{"compound": "AlB2N2P", "space_group": "#44", "system": "neutral missing B atom (next to 4 N), 30-site supercell, all Δμ = 0 relative to the elemental phases", "method": "revTPSS", "remark": "doubtful: it includes the strain energy of another functional's geometry", "ΔEf [eV]": -0.75}
{"compound": "HfPtSi", "space_group": "#216", "system": "neutral missing Pt atom, 24-site supercell, all Δμ = 0 relative to the elemental phases", "method": "PET-OMAD-S+D3(BJ) (machine-learned potential)", "ΔEf [eV]": 2.89}
{"compound": "ordered Na0.5Li0.5YO2", "space_group": "#4", "system": "neutral antisite Li on the Na sublattice, 32-site supercell, all Δμ = 0 relative to the elemental phases", "method": "SevenNet-l3i5 (machine-learned potential)", "ΔEf [eV]": -0.55}
{"compound": "MoAl5", "space_group": "#182", "system": "neutral interstitial H, aluminum-rich, 36 atoms/cell", "method": "GGA-PBE", "ΔEf [eV]": 0.60}
{"compound": "WSSe", "space_group": "#187", "system": "neutral interstitial S, 36-site supercell, all Δμ = 0 relative to the elemental phases", "method": "WC", "remark": "doubtful: it includes the strain energy of another functional's geometry", "ΔEf [eV]": 1.67}
{"compound": "TiSnSe4", "space_group": "#156", "system": "neutral missing Sn atom, 24-site supercell, all Δμ = 0 relative to the elemental phases", "method": "optB88-vdW", "remark": "doubtful: it includes the strain energy of another functional's geometry", "ΔEf [eV]": 2.15}
{"compound": "ordered ZnS0.25Se0.25Te0.5", "space_group": "#38", "system": "neutral missing Se atom, 32-site supercell, all Δμ = 0 relative to the elemental phases", "method": "GGA-PBE", "ΔEf [eV]": 2.99}
{"compound": "Co2NiSi6", "space_group": "#71", "system": "neutral antisite Si on the Co sublattice, 36-site supercell, all Δμ = 0 relative to the elemental phases", "method": "GGA-PBE", "ΔEf [eV]": 3.14}
{"compound": "ordered Mg0.6Zn0.4O", "space_group": "#166", "system": "neutral missing Zn atom, 40-site supercell, all Δμ = 0 relative to the elemental phases", "method": "GGA-PBEsol", "ΔEf [eV]": 5.40}
{"compound": "Ti4Mo2AlSn", "space_group": "#166", "system": "neutral antisite Al on the Sn sublattice, 32-site supercell, all Δμ = 0 relative to the elemental phases", "method": "PET-OMat-S (machine-learned potential)", "ΔEf [eV]": -0.25}
{"compound": "SnCdSeTe", "space_group": "R3m", "system": "neutral Sn-on-Se antisite, 28-atom cell, from the pure elements", "method": "revPBE", "remark": "doubtful: it includes the strain energy of another functional's geometry", "ΔEf [eV]": 1.34}
{"compound": "galena (PbS)", "system": "neutral missing Pb atom, sulfur-rich, 32 atoms/cell", "method": "PET-OMat-S (machine-learned potential)", "ΔEf [eV]": 1.01}
{"compound": "GeSi3", "space_group": "P-4m2", "system": "neutral Ge-on-Si antisite (next to 4 Si), 32-atom cell, Ge-rich", "method": "MACE-MPA-0 (machine-learned potential)", "ΔEf [eV]": 0.06}
{"compound": "alpha-Ti", "system": "neutral interstitial O, 36-site supercell, all Δμ = 0 relative to the elemental phases", "method": "MACE-MPA-0 (machine-learned potential)", "ΔEf [eV]": -5.76}
{"compound": "CaZnF4", "space_group": "#15", "system": "neutral interstitial Cu, 24-site supercell, all Δμ = 0 relative to the elemental phases", "method": "PET-OMat-S+D3(BJ) (machine-learned potential)", "ΔEf [eV]": 4.30}
{"compound": "Ti3Se4Te2", "space_group": "P-3m1", "system": "neutral Se vacancy (site 1 of 2), 36-atom cell, from the pure elements", "method": "PET-OMat-S (machine-learned potential)", "remark": "doubtful: it includes the strain energy of another functional's geometry", "ΔEf [eV]": 2.27}